rhombohedral perovskite lanthanum aluminium oxide, (Mg_{Al}–Sr_{La}) defect complex, charge 0, atom: Sr with 12 O at 2.58 to 2.89 Å and 2 Al at 3.24 to 3.25 Å, part of the defect
functional: r²SCAN
ground-state partial charge on strontium from Bader analysis: 1.61 e